Calculated properties

Crystal, Space group, Case, Theory, Remark, Result
amorphous SiO2 with 4.1 OH groups/nm², -, "Si atom (in SiH2; bonded to 2 H, and to 2 O of the surface) of the adsorbed product of the step O-H* + O-SiH2I* → (O)2SiH2* + HI (earlier: SiH2I2 binds at O-H and loses I as HI), coverage = 0.69/nm2", PBEsol ΔSCF on r2SCAN+rVV10 geometries, "not checked against measurements; one small patch, and a learned potential made the glass; the surface is metastable, as it has a lower form; the product may have lower forms", Si 2p3/2 core-level shift (CLS) referenced to Si with 2 H and 2 I neighbors in the free SiH2I2 molecule 0.10 eV
freestanding (001)-oriented tetragonal HfO2 (P42/nmc) thin film with a thickness of 6 cation layers, -, "top and bottom surfaces each with 1 HF added per 25 Å², Miller indices of the 3.6 × 3.6 × 5.2 Å cell", r2SCAN on r2SCAN+rVV10 geometries, "not checked against measurements; the film left that phase as it relaxed, and what it became depends on the search", "surface excess energy per unit area relative to the parent crystal and gaseous HF at 0 K, averaged over both sides -0.271 J m⁻²; ΔE vs. bulk m-phase (P21/c) and free HF at 0 K 75.8 meV per cation; E_ads per HF on the clean slab (negative if exothermic) -2.788 eV"
AlN, -, "Ge_Al–B_Al pair, global-minimum configuration found for each charge state", DD-r2SCAN, not checked against measurements, "lowest principal value of the elastic dipole tensor for q = -1, E_F = E_VBM (positive = expansive) -3.1 eV; median eigenvalue of P_ij for q = -1 and E_F = E_v (positive = lattice expansion) -0.4 eV; maximum eigenvalue of the elastic dipole tensor P_ij for q = -1 and E_F = E_VBM (positive = expansive) 18.3 eV"
the aqueous oxidation of the Ge-S bond of GeH2(OH)-SGeH3 (a cluster model of GeS2) by Br2, -, "3 further explicit waters, etchant at 1 mol/L, multistep oxidation", ωB97M-V/C-PCM//B3LYP-D4, this method missed its lab check; the vibrations don't confirm a saddle, "Gibbs energy of the second transition state relative to the separated reactants (Ge-O forms and Ge-S breaks, 25 °C) 35.4 kJ/mol"
single Al atom on freestanding monolayer h-BN with a tetravacancy (one B and its three nearest neighbours missing), -, -, RPBE on r2SCAN+rVV10 geometries, not checked against measurements, energy barrier for passing through the monolayer from the landing site 2.05 eV
Co, P63/mmc, "cleavage through a sheet of Pd on Co sites in the (0001) plane, 4.78 Pd per nm² or 1 per 4 primitive cells of the plane, neutral cell, cut between atomic planes 1.98 Å apart", r2SCAN+rVV10 on rescaled PBEsol geometries, not checked against measurements, energy per unit cross-sectional area to cleave into two relaxed surfaces 4.61 J m⁻²
gas-phase dissociative electron attachment e⁻ + Nb(NtBu)(NEt2)2 → Nb(NtBu)(NEt2)⁻ + NEt2, -, -, PBE0-D3(BJ)//ωB97X-D3(BJ), not checked against measurements; a ground state's spin is unsure, thermodynamic threshold (T = 0 K) 3.18 eV
Ru, P63/mmc, "interstitial Ru at the prismatic ⟨a⟩ edge dislocation, Burgers vector 1/3⟨11-20⟩, line along [0001], glide plane (1-100), one defect per 8.5 Å of line", PBEsol, the same calculation in r2SCAN missed its lab check in other metals; may not be converged with the cell's size, "segregation energy to the dislocation, sign chosen so that positive means attraction 8.57 eV"
Li-Nb co-doped wurtzite GaN with 12.5% Li and 12.5% Nb on the cation sites, -, "unstressed single-domain crystal, disorder represented by a single Ga36Li6Nb6N48 quasirandom cell", r2SCAN, "the same calculation in r2SCAN+rVV10 missed its lab check; the gap is narrow, which makes responses unsure", piezoelectric modulus d31 -1.1 pm/V; piezoelectric modulus d15 -2.1 pm/V
gas-phase reaction ScOCl⁻ → ScCl + O⁻, -, -, ωB97M-V//ωB97X-D3(BJ), not checked against measurements; a ground state's spin is unsure; spin-contaminated, ΔE of dissociation at 0 K 6.68 eV
Al_Ni substitutional defect in amorphous Ni50Ta50, -, mean of the per-site values, RPBE on r2SCAN geometries, not checked against measurements; a learned potential made the glass; only 2 sites gave a value, substitutional formation energy referenced to bulk Al and bulk Ni -0.10 eV
HfF4(100) with one added HfF4 unit, -, "reaction Hf(hfac)* + 3 F* → HfF3(hfac)(g) at the added Hf atom (originally bonded to 6 F), 1.52 nm² cell", HSE06-D3(BJ)//r2SCAN+rVV10, not checked against measurements, etch product desorption energy 2.23 eV
amorphous In-Ga oxide (In:Ga = 1:2), -, "In atom (neighbours O at 2.05, 2.09, 2.10, 2.13 and 2.54 Å; nearest metal Ga at 3.08 Å; 5.06 Å from the defect) at an O vacancy (charge +1; the missing O was bonded to 3 Ga; nearest metals Ga at 2.0 Å, Ga at 2.1 Å, Ga at 2.4 Å, Ga at 2.8 Å and Ga at 3.3 Å)", HSE06 on r2SCAN geometries, a learned potential made the glass; this form is never the stable one in HSE06, s contribution to the local spin moment in the PAW sphere 0.008 electrons; l = 1 projected spin population in the atom's PAW augmentation sphere 0.004 electrons; atomic d spin population ρ_d within the PAW radius 0.001 electrons
gas-phase DEA reaction RuCl3(OH) + e⁻ → RuCl2(OH)⁻ + Cl, -, -, r2SCAN-D4//ωB97X-D3(BJ), not checked against measurements, thermodynamic threshold (T = 0 K) -0.01 eV
"As dangling bond (backed by one As, one Ga and one In) with O in place of the As near the interface of Al2O3 on As-terminated In0.5Ga0.5As(001)", -, "0.9 Å deep in In0.5Ga0.5As, interface 1, top As-terminated In0.5Ga0.5As(001)/Al2O3 interface", TASK, one site in one model; one charge is only metastable; the same calculation in HSE06 missed its lab check, "ε(+1/0) − E_VBM, In0.5Ga0.5As -0.26 eV"
gas-phase dissociative ionization e⁻ + AlH(NMe2) → Al(NMe2)⁺ + H + 2 e⁻, -, -, CCSD(T)//ωB97X-D3(BJ), not checked against measurements, thermodynamic threshold (T = 0 K) 9.67 eV